When unstrained LiTiO2 (Fm-3m) is measured, the density is 3.8 g/cm³ (powder, cubic, disordered Li and Ti).
Q: What does GGA-PBEsol give for layered LiTiO2 in R-3m (+1.6% uniaxial strain along [1-100])?
A: The cell parameter a is 2.909 Å, the c-axis length is 14.78 Å, the D_calc is 4.032 g/cc, the mean nearest-neighbor separation is 2.055 Å, the minimum first-shell coordination distance d_min of O is 2.042 Å and the largest O–ligand distance in the first coordination shell is 2.135 Å.

Task: estimate the GGA-PBE result for Ti3VSi4 in #47 (-3% biaxial strain parallel to (010)).
Answer: cell parameter a 3.428 Å, b-axis lattice constant 4.389 Å, c-axis length 7.332 Å, D_calc 4.619 g/cc, mean nearest-neighbor separation 2.498 Å and minimum first-shell coordination distance d_min of V 2.478 Å

Q: What does r²SCAN give for W2Mo2GeSi7 in #99?
A: The cell parameter a is 3.223 Å, the c-axis length is 15.72 Å, the D_calc is 8.425 g/cc and the mean nearest-neighbor separation is 2.590 Å.

Task: estimate the GGA-PBE result for rhombohedral double perovskite Ba2LaIrO6.
Answer: cell parameter a 6.135 Å, c-axis length 14.82 Å, D_calc 7.237 g/cc, mean nearest-neighbor separation 2.193 Å, minimum first-shell coordination distance d_min of O 1.987 Å and largest O–ligand distance in the first coordination shell 1.987 Å

Q: What does GGA-PBEsol give for ordered Ga0.5Al0.5N in #6 (+1.5% biaxial strain parallel to (100))?
A: The cell parameter a is 5.033 Å, the b-axis lattice constant is 2.969 Å, the c-axis length is 7.276 Å, the D_calc is 5.714 g/cc, the mean nearest-neighbor separation is 2.050 Å and the minimum first-shell coordination distance d_min of Ga is 2.068 Å.

As measured, BP (F-43m) has a density of 2.9 g/cm³.
Task: estimate the rev-vdW-DF2 result for BP in #194.
Answer: cell parameter a 3.210 Å, c-axis length 7.131 Å, D_calc 2.180 g/cc and mean nearest-neighbor separation 1.853 Å

Experiment gives KBr (cubic, Fm-3m) at ambient pressure a density of 2.75 g/cm³ (specific gravity). Experiment gives KBr (fcc, Fm-3m) at ambient pressure a = 6.598 Å (298 K).
Task: estimate the r²SCAN result for rock salt KBr in #225 (P = 1 GPa).
Answer: cell parameter a 6.490 Å, D_calc 2.892 g/cc, mean nearest-neighbor separation 3.245 Å, minimum first-shell coordination distance d_min of Br 3.245 Å, largest Br–ligand distance in the first coordination shell 3.245 Å and volume change -5.279 %

Task: estimate the r²SCAN result for Bi4O4TeSe in Cmmm.
Answer: cell parameter a 5.582 Å, b-axis lattice constant 12.57 Å, c-axis length 5.582 Å, D_calc 9.386 g/cc and mean nearest-neighbor separation 2.540 Å

Task: estimate the PBE+D3(BJ) result for Mo3VS4Se4 in #156 (+1% biaxial strain parallel to (0001)).
Answer: cell parameter a 3.244 Å, c-axis length 24.54 Å, D_calc 5.814 g/cc, mean nearest-neighbor separation 2.436 Å, minimum first-shell coordination distance d_min of Mo 2.410 Å and largest Mo–ligand distance in the first coordination shell 2.530 Å

Experimentally, PbTiO3 (P4mm) has a density of 7.9 g/cm³ (single crystal).
Q: What does GGA-PBE give for PbTiO3 in #160?
A: The cell parameter a is 5.641 Å, the c-axis length is 7.047 Å, the D_calc is 7.773 g/cc, the mean nearest-neighbor separation is 1.993 Å and the closest interatomic contact involving lead is 2.494 Å.

Q: What does LDA give for Ag2PbGeO4 in #164 (P = 4 GPa)?
A: The cell parameter a is 3.186 Å, the c-axis length is 12.71 Å, the D_calc is 8.311 g/cc, the mean nearest-neighbor separation is 2.054 Å, the minimum first-shell coordination distance d_min of Ge is 2.064 Å and the largest Ge–ligand distance in the first coordination shell is 2.064 Å.

Task: estimate the rev-vdW-DF2 result for MoReTe4 in P-6m2 (at 2 GPa).
Answer: cell parameter a 3.539 Å, c-axis length 13.42 Å, D_calc 9.041 g/cc, mean nearest-neighbor separation 2.709 Å, minimum first-shell coordination distance d_min of Te 2.691 Å and largest Te–ligand distance in the first coordination shell 2.727 Å